{"compound": "amorphous-phase Si₂N₂O", "system": "one Kr atom, at one cell's bottleneck, in a ring of 6 Si, 5 N and 1 O atoms, centred 1.72 Å from the nearest atom of the undisturbed glass, closest contact Kr to Si 2.35 Å, at the transition state", "method": "r²SCAN+rVV10", "remark": "a learned potential made the glass; bonds of the glass change", "Bader topological charge of Kr [e]": -0.03, "maximum displacement d_max of any glass atom [Å]": 0.96, "energy cost of deforming the glass [eV]": 3.54}